DFT results

In17ZrSe27 (P1)
functional: r2SCAN+rVV10
formation energy from the elements: -0.71 eV per atom

full-Heusler Ni2HfSn (Fm-3m)
functional: DFT (r2SCAN)
formation energy from the elements: -0.47 eV per atom

Mo8Ga41O (P1), no spin
functional: DFT (r2SCAN)
formation energy from the elements: -0.16 eV per atom

Ba2InO3I (P4/nmm)
functional: DFT (r2SCAN)
formation energy from the elements: -2.38 eV per atom